Formula; Symmetry; Case; Method; Remark; Result
MoLiPO; Pmma, orthorhombic; biaxially strained by -2.4% in the (100) plane; vdW-DF2; doubtful: the k-mesh, or the interpolation on it, may be too coarse; mean density of states in a window of roughly ±0.2 eV centred on E_F 0.652 states/eV per atom
HfSnS3Te; P3m1, trigonal; constrained to the SnPtS3Te lattice; LAK; -; mean density of states in a window of roughly ±0.2 eV centred on E_F 0.226 states/eV per atom
intermetallic Co4InNi; P-6m2, hexagonal; -; r2SCAN+rVV10; -; "mean density of states in a window of roughly ±0.2 eV centred on E_F 0.564 states/eV per atom; degree of spin polarisation around E_F -51.66 %; arithmetic mean of the Voigt and Reuss shear moduli 82.61 GPa; modulus of elasticity (Hill average) 213.1 GPa; elastic tensor component C11 279.0 GPa; elastic tensor component C12 129.4 GPa"
FePtPd3Ir3; Pmm2; -; GAM; -; "mean density of states in a window of roughly ±0.2 eV centred on E_F 1.157 states/eV per atom; degree of spin polarisation around E_F -1.06 %; maximum spin magnetic moment on a single atom 3.280 μB"
Ba2Pd3SiZn4; C222, orthorhombic; -; DFT (LDA); -; mean density of states in a window of roughly ±0.2 eV centred on E_F 0.365 states/eV per atom
Al2Co4Si3Ge; Cm, monoclinic; under an applied pressure of 15 GPa; DFT-r2SCAN; -; mean density of states in a window of roughly ±0.2 eV centred on E_F 0.264 states/eV per atom
intermetallic PtAg2CuIn2; P3m1, trigonal; -; DFT-PBEsol; -; mean density of states in a window of roughly ±0.2 eV centred on E_F 0.252 states/eV per atom
intermetallic Cu7PtIn; Imm2, orthorhombic; -; DFT-r2SCAN; -; mean density of states in a window of roughly ±0.2 eV centred on E_F 0.304 states/eV per atom
PdMoGe2Si2; R-3m, rhombohedral; -; DFT-PBEsol; -; mean density of states in a window of roughly ±0.2 eV centred on E_F 0.578 states/eV per atom
intermetallic Li3YBi2; P-3m1, trigonal; -; DFT (LDA); -; mean density of states in a window of roughly ±0.2 eV centred on E_F 0.089 states/eV per atom
PdS; P63/mmc; +1% biaxial strain in the (0001) plane; DFT-PBEsol; -; "mean density of states in a window of roughly ±0.2 eV centred on E_F 0.509 states/eV per atom; E_strain 1.584 meV per atom; ⟨σ_∥⟩ (tension positive) 1.727 GPa"
intermetallic Ag6ZnGa; P4/mmm, tetragonal; -; r2SCAN+SOC; -; mean density of states in a window of roughly ±0.2 eV centred on E_F 0.306 states/eV per atom